Calculations on cubic RhSi (P2_13) with r²SCAN yield a Bader partial charge averaged over Rh sites of -0.80 e and a Bader partial charge averaged over Si sites of 0.80 e.

Calculations on BaGaAsO (P63mc) with r²SCAN yield a Bader partial charge averaged over Ba sites of 1.50 e, a Bader partial charge averaged over Ga sites of 0.99 e, a Bader partial charge averaged over As sites of -1.11 e and a Bader partial charge averaged over O sites of -1.39 e.

With r²SCAN, we obtain for Fe3ZnSb12 (R-3) a Bader partial charge averaged over Fe sites of 0.06 e, a Bader partial charge averaged over Zn sites of 0.20 e and a Bader partial charge averaged over Sb sites of -0.03 e.

With r²SCAN, we obtain for La2ReOs2B5 (C2) a Bader partial charge averaged over La sites of 1.52 e, a Bader partial charge averaged over Re sites of -0.04 e, a Bader partial charge averaged over Os sites of -0.51 e and a Bader partial charge averaged over B sites of -0.40 e.

Calculations on Sc2Hf3Zn2 (R3m) with r²SCAN yield a Bader partial charge averaged over Sc sites of 1.41 e, a Bader partial charge averaged over Hf sites of -0.06 e and a Bader partial charge averaged over Zn sites of -1.33 e.

Calculations on NbFeSn2 (I4mm) with r²SCAN yield a Bader partial charge averaged over Nb sites of 0.67 e, a Bader partial charge averaged over Fe sites of -0.34 e and a Bader partial charge averaged over Sn sites of -0.17 e.

Calculations on Li2Rh (P6/mmm) with r²SCAN yield a Bader partial charge averaged over Li sites of 0.84 e and a Bader partial charge averaged over Rh sites of -1.68 e.

With r²SCAN, we obtain for Hf6PdSn2 (P-62m) a Bader partial charge averaged over Hf sites of 0.95 e, a Bader partial charge averaged over Pd sites of -2.30 e and a Bader partial charge averaged over Sn sites of -1.70 e.

With r2SCAN+rVV10, we obtain for TaWSe4 (Pm) a Bader partial charge averaged over Ta sites of 1.65 e, a Bader partial charge averaged over W sites of 1.16 e and a Bader partial charge averaged over Se sites of -0.70 e.

With r²SCAN, we obtain for ZnInGaSe2S2 (C2) a Bader partial charge averaged over Zn sites of 0.89 e, a Bader partial charge averaged over In sites of 1.25 e, a Bader partial charge averaged over Ga sites of 1.20 e, a Bader partial charge averaged over Se sites of -0.75 e and a Bader partial charge averaged over S sites of -0.92 e.

With r²SCAN, we obtain for Sc3MgN (C2/m) a Bader partial charge averaged over Sc sites of 0.95 e, a Bader partial charge averaged over Mg sites of -0.75 e and a Bader partial charge averaged over N sites of -2.08 e.

With r²SCAN, we obtain for La8Al2Sn (Immm) a Bader partial charge averaged over La sites of 0.64 e, a Bader partial charge averaged over Al sites of -1.64 e and a Bader partial charge averaged over Sn sites of -1.88 e.